r²SCAN+rVV10 predicts that Fe1 Rb2 Se2 (space group Ibam, #72) has an electron effective mass me* along the c direction of 2.4 m_0 and an electron effective mass along the a axis of 44 m_0.
r²SCAN gives Na3AgZr2Se6 (space group C2/m) an effective mass of electrons along the crystallographic b axis of 0.68 m_0, a me* at 17° from [101] of 0.74 m_0 and a me* at 15° from [10−1] of 1.7 m_0.
r²SCAN+rVV10 gives Ca2 Se4 Sn1 Sr1 (space group P2/m, #10) an effective mass of electrons along the crystallographic b axis of 0.24 m_0, an electron effective mass along a direction 9° from the reciprocal axis c* of 0.35 m_0 and an electron mass 9° off the a-axis of 0.91 m_0.
r²SCAN+rVV10 gives Ce2 Cs1 Li1 S4 (space group Cmcm, #63) an electron effective mass along the a axis of 0.64 m_0, an effective mass of electrons along the crystallographic b axis of 1.1 m_0 and an electron effective mass me* along the c direction of 2.6 m_0.
r²SCAN gives B2 Ba2 Ca1 O6 (space group C2/m, #12) an electron effective mass along a direction 23° from the reciprocal axis c* of 0.53 m_0, an electron mass 23° off the a-axis of 1.0 m_0 and an effective mass of electrons along the crystallographic b axis of 1.3 m_0.
r²SCAN+rVV10 predicts that Be1 Cd1 Te2 (space group I-42d, #122) has an electron mass m* in the basal (ab) plane of 0.28 m_0 and an electron effective mass me* along the c direction of 1.1 m_0.
r²SCAN+rVV10 predicts that K3Ce2ScS6 (space group C2/m) has a me* at 8° from [101] of 0.93 m_0, an effective mass of electrons along the crystallographic b axis of 0.95 m_0 and a me* at 4° from [10−1] of 1.1 m_0.
r²SCAN+rVV10 gives Cs3KCu2Cl6 (space group P-3m1) an electron mass m* in the basal (ab) plane of 0.56 m_0 and an electron effective mass me* along the c direction of 0.61 m_0.
r²SCAN+rVV10 predicts that Cl7 Cs3 Mg2 (space group I4/mmm, #139) has an electron mass m* in the basal (ab) plane of 0.41 m_0 and an electron effective mass me* along the c direction of 0.61 m_0.
r²SCAN+rVV10 gives B1 Bi1 Ra1 S4 (space group C2/m, #12) an effective mass of electrons along the crystallographic b axis of 0.20 m_0, an electron effective mass at 8° from the c axis of 9.3 m_0 and an electron effective mass m* along a direction tilted 8° from the reciprocal axis a* of 29 m_0.
r²SCAN+U+rVV10 predicts that I3 Rb1 V1 (space group P63cm, #185) has an electron mass m* in the basal (ab) plane of 36 m_0 and an electron effective mass me* along the c direction of 8.1 m_0.
r²SCAN gives melilite-type Eu2MgSi2O7 an electron mass m* in the basal (ab) plane of 0.49 m_0 and an electron effective mass me* along the c direction of 0.56 m_0.